[HSE06 hybrid DFT] Sb3In2GaSe6Te3, sheet (remark: doubtful): electron affinity = 3.98 eV